DFT results

formula, system, method, remark, result
amorphous Ga2O3 (a-Ga2O3), "Ga atom (bonded to 4 O; 2.80 Å from the defect) at interstitial H (charge +1; as a hydroxyl; nearest metals Ga at 2.3 Å, Ga at 2.6 Å, Ga at 2.7 Å, Ga at 2.8 Å and Ga at 2.9 Å)", HSE06 on r2SCAN geometries, such values missed their lab check; a learned potential made the glass; includes a lasting rearrangement of the glass, quadrupole coupling C_Q of ⁷¹Ga -22.5 MHz
reduced-density amorphous InGaZnO4 (ρ = 5.53 g cm⁻³), "Ga atom (bonded to 4 O; 3.00 Å from the defect) at an O vacancy holding one H (charge -1; as H on metal; the missing O was bonded to 2 In and 1 Zn; nearest metals Zn at 1.7 Å, In at 1.7 Å, In at 2.3 Å, Zn at 3.2 Å and In at 3.3 Å)", HSE06 on r2SCAN geometries, "such values missed their lab check; a learned potential made the glass; metals trap two of the electrons, and in HSE06 such forms are almost never as stable as charge +1", quadrupole coupling C_Q of ⁷¹Ga 21.8 MHz
"amorphous mixed oxide of indium, gallium and zinc in the atomic proportions 1:3:2", "Ga atom (bonded to 5 O at 1.84 to 2.11 Å), pristine, quenched model 2", HSE06 on r2SCAN geometries, "such values missed their lab check; a learned potential made the glass; the sign means little, as η is near 1", quadrupole coupling C_Q of ⁷¹Ga 18.5 MHz
"amorphous mixed oxide of indium, gallium and zinc in the atomic proportions 4:2:3", "Ga atom (bonded to 4 O at 1.83 to 1.94 Å), pristine, quenched model 5", HSE06 on r2SCAN geometries, such values missed their lab check; a learned potential made the glass, quadrupole coupling C_Q of ⁷¹Ga 16.4 MHz
amorphous indium gallium oxide with an atomic In:Ga ratio of 3:1, "Ga atom (bonded to 4 O; 3.82 Å from the defect) at an O vacancy (charge 0; the missing O was bonded to 3 In and 1 Ga; nearest metals In at 1.9 Å, In at 2.2 Å, In at 2.5 Å, Ga at 3.1 Å and Ga at 3.5 Å)", r²SCAN, such values missed their lab check; a learned potential made the glass; it may ionize in a larger cell; includes a lasting rearrangement of the glass, quadrupole coupling C_Q of ⁷¹Ga -8.7 MHz; field-gradient asymmetry η 0.40
amorphous gallium zinc oxide with an atomic Ga:Zn ratio of 1:5, "Ga atom (bonded to 4 O at 1.83 to 1.93 Å), pristine, quenched model 1", HSE06 on r2SCAN geometries, "such values missed their lab check; a learned potential made the glass; the sign means little, as η is near 1", quadrupole coupling C_Q of ⁷¹Ga 14.2 MHz
"amorphous mixed oxide of indium, gallium and zinc in the atomic proportions 5:1:6", "Ga atom (bonded to 4 O; 3.42 Å from the defect) at interstitial H (charge -1; as H on metal; nearest metals Zn at 1.7 Å, Zn at 1.8 Å, Zn at 2.7 Å, Zn at 3.1 Å and Zn at 3.2 Å)", LAK on r2SCAN geometries, such values missed their lab check; a learned potential made the glass; usually not the lowest form at this charge, quadrupole coupling C_Q of ⁷¹Ga -10.3 MHz
amorphous indium gallium oxide with an atomic In:Ga ratio of 1:1, "Ga atom (bonded to 4 O at 1.81 to 1.90 Å), pristine, quenched model 2", r²SCAN, "such values missed their lab check; a learned potential made the glass; the sign means little, as η is near 1", quadrupole coupling C_Q of ⁷¹Ga 26.9 MHz; field-gradient asymmetry η 0.96
amorphous gallium zinc oxide with an atomic Ga:Zn ratio of 5:1, "Ga atom (bonded to 5 O; 3.17 Å from the defect) at interstitial H (charge -1; as a hydroxyl; nearest metals Ga at 2.3 Å, Zn at 2.8 Å, Ga at 3.0 Å, Ga at 3.1 Å and Ga at 3.1 Å)", HSE06 on r2SCAN geometries, "such values missed their lab check; a learned potential made the glass; metals trap two of the electrons, and in HSE06 such forms are almost never as stable as charge +1", quadrupole coupling C_Q of ⁷¹Ga 20.6 MHz
"amorphous mixed oxide of indium, gallium and zinc in the atomic proportions 1:1:2", "Ga atom (bonded to 5 O; 3.99 Å from the defect) at interstitial H (charge -1; as a hydroxyl; nearest metals Zn at 2.3 Å, Zn at 2.5 Å, Zn at 2.6 Å, In at 2.9 Å and Zn at 2.9 Å)", HSE06 on r2SCAN geometries, "such values missed their lab check; a learned potential made the glass; it may ionize in a larger cell; metals trap two of the electrons, and in HSE06 such forms are almost never as stable as charge +1; includes a lasting rearrangement of the glass", quadrupole coupling C_Q of ⁷¹Ga -23.1 MHz
amorphous In-Ga-Zn oxide (In:Ga:Zn = 1:2:1), "Ga atom (bonded to 4 O; 3.95 Å from the defect) at an O vacancy holding one H (charge -1; as H on metal; the missing O was bonded to 3 Ga; nearest metals In at 1.6 Å, Zn at 1.7 Å, In at 2.6 Å, Ga at 2.7 Å and Zn at 3.9 Å)", r²SCAN, "such values missed their lab check; a learned potential made the glass; metals trap two of the electrons, and in HSE06 such forms are almost never as stable as charge +1", quadrupole coupling C_Q of ⁷¹Ga -8.4 MHz; field-gradient asymmetry η 0.24
"amorphous mixed oxide of indium, gallium and zinc in the atomic proportions 2:1:1", "Ga atom (bonded to 5 O at 1.90 to 1.99 Å), pristine, quenched model 2", LAK on r2SCAN geometries, such values missed their lab check; a learned potential made the glass, quadrupole coupling C_Q of ⁷¹Ga 11.3 MHz